DFT results

Bi/InSe monolayer with one upper-face Se monovacancy (one Bi atom, no substrate), saddle-point geometry for through-sheet diffusion / r2SCAN+rVV10 (remark: the path crosses beside the opening) / net spin moment: 1 μB / shortest Bi-In distance: 2.86 Å
free-standing InSe monolayer with an Ni adatom / HSE06 hybrid DFT (remark: the same atoms are lower as another defect; the spin is unsure; may be a broken-symmetry spin state; such sites, shapes and spins missed their lab check) / net spin moment (charge 0): 0.0 μB
oxygen vacancy near the interface of germanium (001) with GeO2, 4.9 Å from interface 2 in a-GeO2, coordinated by 2 Ge / HSE06 hybrid DFT (remark: one site in one model) / net spin moment (charge state 0): 0.00 μB / shortest distance across the vacancy, Ge-Ge (charge state 0): 4.56 Å
O-deficient site (V_O) with added S close to the a-Al2O3/a-InGaZnO4 interface, at a depth of 6.4 Å in amorphous InGaZnO4 from interface 1 / HSE06 hybrid DFT (remark: one site in one model; its depth differs with its charge) / net spin moment (charge state +1): 1 μB / length of the S atom's shortest bond, to O (charge state +1): 2.086 Å / intrinsic atomic orbital (IAO) charge of the S atom (charge state +1): -0.45 e / largest Hirshfeld spin of one atom, on O (charge state +1): 0.36 μB
V_O–2H complex near the interface of a-HfO2 on a-In3GaZn2O8, at a depth of 0.1 Å in amorphous HfO2 from interface 1 / HSE06 hybrid DFT (remark: one site in one model; the passivant doesn't stay bonded at the defect) / net spin moment (charge state +2): 0.00 μB
O-deficient site (V_O) with added H close to the a-SiO2/a-InGaZnO4 interface, at a depth of 2.2 Å in amorphous InGaZnO4 from interface 1 / HSE06 hybrid DFT (remark: one site in one model; the passivant doesn't stay bonded at the defect; its depth differs with its charge) / net spin moment (charge state +3): 0.00 μB / length of the H atom's shortest bond, to O (charge state +3): 0.997 Å / intrinsic atomic orbital (IAO) charge of the H atom (charge state +3): 0.38 e
O vacancy near the interface of SiO2 on the polar faces of 4H-SiC, 5.3 Å into amorphous SiO2 from interface 2 (C face, (000-1), of 4H-SiC), site bonded to 2 Si / HSE06 hybrid DFT (remark: one site in one model) / net spin moment (charge state 0): 0.00 μB / shortest distance across the vacancy, Si-Si (charge state 0): 2.42 Å
nitrogen vacancy near the interface of silicon (001) with Si3N4, 3.3 Å from interface 2 in a-Si3N4, coordinated by 3 Si / HSE06 hybrid DFT (remark: one site in one model) / net spin moment (charge state 0): 1 μB / shortest distance across the vacancy, Si-Si (charge state 0): 2.40 Å / largest Hirshfeld spin of one atom, on Si (charge state 0): 0.38 μB
CH on S's site in free-standing monolayer 2H-WS2 / HSE06 hybrid DFT (remark: such sites, shapes and spins missed their lab check) / net spin moment (charge 0): 1 μB / net spin moment (charge -1): 0.0 μB
a Si dangling bond (backed by three Si) with P in place of the Si near the interface of Al2O3 on Si(001), 0.9 Å into the Si from interface 1, the upper (001) face of Si against Al2O3 / HSE06 hybrid DFT (remark: one site in one model) / net spin moment (charge state 0): 0.00 μB / length of the P atom's shortest bond, to Si (charge state 0): 2.275 Å / intrinsic atomic orbital (IAO) charge of the P atom (charge state 0): -0.21 e
an O vacancy with added F near the interface of amorphous Al2O3 on amorphous SiO2, 0.6 Å into the amorphous Al2O3 from interface 1 / HSE06 hybrid DFT (remark: one site in one model) / net spin moment (charge state -1): 0.00 μB / length of the F atom's shortest bond, to Al (charge state -1): 1.735 Å / intrinsic atomic orbital (IAO) charge of the F atom (charge state -1): -0.50 e
As dangling bond (backed by one Al, one Ga and one In) with O in place of the As near the interface of Al2O3 on As-terminated In0.5Ga0.5As(001), in the In0.5Ga0.5As layer, 0.8 Å from its lower arsenic-terminated (001) boundary with Al2O3 (interface 2) / HSE06 hybrid DFT (remark: one site in one model) / net spin moment (charge state -2): 0.00 μB / length of the O atom's shortest bond, to Al (charge state -2): 1.718 Å / intrinsic atomic orbital (IAO) charge of the O atom (charge state -2): -0.87 e
Janus 2H MoSSe monolayer (no substrate) with substitutional O_Se / HSE06 hybrid DFT (remark: such sites, shapes and spins missed their lab check) / net spin moment (charge 0): 0.0 μB / distance from the O atom to its nearest neighbour, Mo (charge 0): 2.04 Å / Bader charge of the O atom (charge 0): -1.10 e
free-standing GaTe monolayer with an Au adatom / HSE06 hybrid DFT (remark: the same atoms are lower as another defect; such sites, shapes and spins missed their lab check) / net spin moment (charge +1): 0.0 μB / distance from the Au atom to its nearest neighbour, Ga (charge +1): 2.50 Å / height of the Au atom above the sheet's outer atomic plane (charge +1): 0.54 Å / Bader charge of the Au atom (charge +1): -0.28 e / net spin moment (charge 0): 1 μB / distance from the Au atom to its nearest neighbour, Ga (charge 0): 2.56 Å
silicon vacancy near the interface between SiO2 and Si(001) in model 3, 2.0 Å into the Si from interface 2, at a site bonded to 4 Si / HSE06 hybrid DFT (remark: one site in one model; the defect moves or rebonds away from this site) / net spin moment (charge state -2): 0.00 μB / shortest distance across the vacancy, Si-Si (charge state -2): 2.39 Å
single sulfur atom on a suspended graphene membrane with one six-membered ring removed and the 6 pore-rim atoms replaced by nitrogen, at the landing position / rev-vdW-DF2 on r2SCAN+rVV10 geometries (remark: the spin state depends on the k-mesh) / net spin moment: 1.52 μB
one Se atom on free-standing monolayer h-BN with a single N vacancy, the relaxed defect's two sides differ, and one is called the upper, where it lands from above / rev-vdW-DF2 on r2SCAN+rVV10 geometries / net spin moment: 1 μB
nitrogen vacancy near the interface of (1-100)-oriented GaN with SiO2, distance from interface 2 into GaN = 3.4 Å, 4 bonds to Ga / HSE06 hybrid DFT (remark: one site in one model) / net spin moment (charge state 0): 1 μB / shortest distance across the vacancy, Ga-Ga (charge state 0): 2.87 Å / largest Hirshfeld spin of one atom, on Ga (charge state 0): 0.20 μB
F substituting for Se in free-standing monolayer 1T-SnSe2 / HSE06 hybrid DFT (remark: a carrier spreads over the cell; such sites, shapes and spins missed their lab check) / net spin moment (charge 0): 1 μB / distance from the F atom to its nearest neighbour, Sn (charge 0): 2.25 Å / Bader charge of the F atom (charge 0): -0.81 e
O-deficient site (V_O) with added F close to the a-HfO2/a-In2O3 interface, at a depth of 0.6 Å in amorphous In2O3 from interface 1 / HSE06 hybrid DFT (remark: one site in one model) / net spin moment (charge state +1): 0.00 μB / length of the F atom's shortest bond, to In (charge state +1): 2.189 Å / intrinsic atomic orbital (IAO) charge of the F atom (charge state +1): -0.50 e
substitutional In on the W site in freestanding 2H-WSe2 monolayer / HSE06 hybrid DFT (remark: such sites, shapes and spins missed their lab check) / net spin moment (charge -2): 1 μB / distance from the In atom to its nearest neighbour, Se (charge -2): 2.63 Å / Bader charge of the In atom (charge -2): 1.25 e
V_O–2H complex near the interface of a-HfO2 on a-SiO2, at a depth of 0.3 Å in amorphous HfO2 from interface 1 / HSE06 hybrid DFT (remark: one site in one model; the passivant doesn't stay bonded at the defect) / net spin moment (charge state +4): 0.00 μB
oxygen vacancy near the interface of silicon (001) with HfO2, bottom Si(001)/a-HfO2 interface #2, 2.6 Å into the a-HfO2, site bonded to 3 Hf / HSE06 hybrid DFT (remark: one site in one model) / net spin moment (charge state 0): 0.00 μB / shortest distance across the vacancy, Hf-Hf (charge state 0): 3.16 Å
Si vacancy close to the interface of a Si0.75Ge0.25 epilayer pseudomorphically strained to Si(001), 4.8 Å into the Si from interface 1, at a site bonded to 4 Si / HSE06 hybrid DFT (remark: one site in one model) / net spin moment (charge state +1): 1 μB / shortest distance across the vacancy, Si-Si (charge state +1): 3.11 Å / largest Hirshfeld spin of one atom, on Si (charge state +1): 0.44 μB